DFT results

r2SCAN gives SO3 (sulfur trioxide) (P2_1/c, #14) a theoretical largest spacing between adjacent energy levels near the Fermi level of 6.164 eV and a theoretical energy of the lowest unoccupied state relative to the highest occupied state of 6.164 eV.
PET-OMat-S (machine-learned potential) predicts that Au2ZnGa2 (P-3m1) has a bulk modulus B0 of 76 GPa.
When PbS (Fm-3m) is measured, the band gap is 0.4 eV (galena). rSCAN predicts that galena (PbS) (Fm-3m) has a theoretical largest spacing between adjacent energy levels near the Fermi level of 0.643 eV and a theoretical energy of the lowest unoccupied state relative to the highest occupied state of 0.643 eV.
r2SCAN+rVV10 predicts that a neutral Mn-on-Ni antisite defect (site 2 of 5) in VMnNi14 (P4/mmm, #123) (cell size N_atoms = 32) (remark: doubtful) has an electronic DOS in a window of about ±0.4 eV centered on the Fermi energy of 0.928 states/eV per atom, a spin polarization around the Fermi energy of -51.81 %, a net spin magnetic moment per cell of 24.91 μB and a largest single-site spin moment (m_max) of 3.707 μB.
PBEsol predicts that Rh incorporated on the Sn sublattice in Ca2SnO4 (calcium orthostannate) (Pbam, #55) (on 1 of 4 sublattice sites) has a net spin magnetic moment per cell of 1 μB and a largest single-site spin moment (m_max) of 0.555 μB.
r2SCAN+D3(BJ) predicts that a freestanding sheet of VPO5 (vanadyl phosphate) (P4/nmm, #129) (2 ML) has a CBM effective mass of 2.20 mₑ.
r2SCAN+rVV10 predicts that ZrSnSe4 (P2/m) has an electronic DOS in a window of about ±0.2 eV centered on the Fermi energy of 0.171 states/eV per atom.
r2SCAN predicts that Mg4GaSn5 (101) (P4/mmm, #123) (film thickness 9.9 Å) has a γ_surf of 0.52 J/m².
PET-OMat-S (machine-learned potential) gives CaPdAuAg (I-4m2, #119) (remark: without LO-TO splitting) a top zone-centre optical mode of 217 cm-1.
HISS predicts that the (100) surface of Na4GaI5 (C2/m) (6.6 Å film) has a theoretical Eg^dir of 3.582 eV.
TM predicts that Rh incorporated on the Ni sublattice (14-fold site) in Ti3Ni4 (R-3, #148) (on 1 of 16 sublattice sites) (remark: doubtful: it includes the strain energy of another functional's geometry) has a substitutional energy of -0.92 eV.
PBEsol gives a neutral vacant Ru site (site 1 of 2) in Ru2Pt5AgAl7 (Cm, #8) (cell size N_atoms = 45) an electronic DOS in a window of about ±0.4 eV centered on the Fermi energy of 0.559 states/eV per atom.
r2SCAN gives Si incorporated on the As sublattice (next to 3 Ga and 1 In) in In3GaPAs3 (P3m1, #156) (on 1 of 12 sublattice sites) a unit-cell edge length a of 4.181 angstrom, a length of lattice vector c of 13.88 angstrom, an average nearest-neighbor distance at the 4-coordinate dopant site of 2.482 angstrom and a ΔV/V (per-atom volumes) of -0.367 %.
r2SCAN+D3(BJ) gives InAlTe2S (Cm, #8) a theoretical energy band gap of 0.79 eV.
r2SCAN predicts that Ti substituting for Sn in CaSnO3 (R-3) (1 in 8) has a unit-cell edge length a of 5.479 angstrom, a length of lattice vector c of 15.26 angstrom, an average nearest-neighbor distance at the 6-coordinate dopant site of 2.005 angstrom and a ΔV/V (per-atom volumes) of -1.138 %.
PBEsol predicts that Au incorporated on the Ti sublattice (7-fold site) in Ti3B4 (C2/m, #12) (on 1 of 15 sublattice sites) has an electronic DOS in a window of about ±0.4 eV centered on the Fermi energy of 0.355 states/eV per atom.